Computed values

Formula, Space group, Case, Functional, Remark, Substitutional energy [eV]
As4 Be2 Ge1 Si1, I-4, "Sb on the Si site, 1 in 5", LDA, doubtful: it includes the strain energy of another functional's geometry, 1.64